Simulation summary

Formula  Space group  Functional  Result  experiment
MnCoCd2  P4/mmm  DFT-PBEsol  crystal density 9.039 g/cm3; mean nearest-neighbour distance 2.782 angstrom; unit cell dimension a 3.934 angstrom; c lattice constant 4.020 angstrom; average Cd-site bond length (12 nearest neighbors) 2.802 angstrom  -
TiVB6  Cm  DFT-r2SCAN  crystal density 4.211 g/cm3; mean nearest-neighbour distance 1.871 angstrom; unit cell dimension a 7.775 angstrom; lattice constant b 2.992 angstrom; c lattice constant 5.914 angstrom; ∠(a, c) of the conventional cell 110.2 deg  -
TiFeCoIn  F-43m  DFT-PBEsol  crystal density 8.661 g/cm3; mean nearest-neighbour distance 2.585 angstrom; unit cell dimension a 5.970 angstrom; average In-site bond length (8 nearest neighbors) 2.585 angstrom  -
Hf2FeAl  P4/mmm  DFT-PBEsol  crystal density 10.91 g/cm3; mean nearest-neighbour distance 2.747 angstrom; unit cell dimension a 3.178 angstrom; average Al-site bond length (12 nearest neighbors) 2.988 angstrom  -
VRuPdSi3  Pmm2  DFT-r2SCAN  crystal density 6.152 g/cm3; mean nearest-neighbour distance 2.440 angstrom; unit cell dimension a 3.946 angstrom; lattice constant b 3.998 angstrom; c lattice constant 5.863 angstrom; average Pd-site bond length (8 nearest neighbors) 2.494 angstrom  -
MgCd3Se3Te  Pmm2  DFT-r2SCAN  crystal density 6.329 g/cm3; mean nearest-neighbour distance 2.817 angstrom; unit cell dimension a 4.062 angstrom; lattice constant b 5.750 angstrom; c lattice constant 8.157 angstrom; average Cd-site bond length (6 nearest neighbors) 2.887 angstrom  -
BaPbSn2O6  R32  DFT-HSE06  crystal density 8.186 g/cm3; mean nearest-neighbour distance 2.182 angstrom; unit cell dimension a 5.801 angstrom; c lattice constant 14.15 angstrom; average Pb-site bond length (3 nearest neighbors) 2.625 angstrom  -
Zr4Nb5  P-3m1  DFT-r2SCAN  crystal density 7.615 g/cm3; mean nearest-neighbour distance 2.644 angstrom; unit cell dimension a 5.046 angstrom; c lattice constant 8.203 angstrom; average Zr-site bond length (8 nearest neighbors) 2.997 angstrom  -
Mn2Pd4InAs  R-3m  DFT-r2SCAN  crystal density 9.560 g/cm3; mean nearest-neighbour distance 2.684 angstrom; unit cell dimension a 4.471 angstrom; c lattice constant 21.83 angstrom; average As-site bond length (8 nearest neighbors) 2.697 angstrom  -
fluorite-type SnO2  -  DFT-HSE06  crystal density 7.755 g/cm3; mean nearest-neighbour distance 2.188 angstrom; unit cell dimension a 5.054 angstrom; minimum distance from Sn to any other atom 2.188 angstrom  SnO2 (cassiterite, P42/mnm): density 7 g/cm³ (synthetic)
Ga5N3Se3  Pmm2  DFT-r2SCAN  crystal density 5.813 g/cm3; mean nearest-neighbour distance 2.091 angstrom; unit cell dimension a 3.448 angstrom; lattice constant b 10.69 angstrom; c lattice constant 4.864 angstrom; average N-site bond length (4 nearest neighbors) 2.020 angstrom  -
Ir4CuAuZn6  P2/m  DFT-r2SCAN  crystal density 14.40 g/cm3; mean nearest-neighbour distance 2.574 angstrom  -
Zr2Nb2Cr6CoNi  P2/m  DFT-r2SCAN  crystal density 7.889 g/cm3; mean nearest-neighbour distance 2.527 angstrom; unit cell dimension a 5.030 angstrom; lattice constant b 4.808 angstrom; c lattice constant 6.960 angstrom; ∠(a, c) of the conventional cell 93.90 deg  -
MoAg2  Immm  DFT-r2SCAN  crystal density 10.37 g/cm3; mean nearest-neighbour distance 2.677 angstrom; unit cell dimension a 2.677 angstrom; lattice constant b 4.345 angstrom; c lattice constant 8.584 angstrom; average Ag-site bond length (12 nearest neighbors) 2.874 angstrom  -
RuRh2In3  P4/mmm  DFT-r2SCAN  crystal density 10.93 g/cm3; mean nearest-neighbour distance 2.766 angstrom; unit cell dimension a 3.214 angstrom; c lattice constant 9.577 angstrom; mean first-shell distance at the In site 2.919 angstrom  -
Fe2Pd7  P-31m  DFT-PBEsol  crystal density 11.25 g/cm3; mean nearest-neighbour distance 2.641 angstrom; unit cell dimension a 4.716 angstrom; c lattice constant 6.563 angstrom; average Pd-site bond length (12 nearest neighbors) 2.717 angstrom  -